Calculated properties

HSE06-D3(BJ)//r²SCAN+rVV10 run on Si(110):H (1 H per top Si), etch step (*Si)(*SiH)SiF2 → the surface without it + SiF2(g) (SiF2 leaving; once the site has reacted with 1 HF), 1.25 nm² cell (remark: r2SCAN+rVV10 missed its lab check on desorption) finished: reaction energy ΔE with the products at infinite separation = 2.06 eV, energy required to desorb the volatile reaction product = 0.43 eV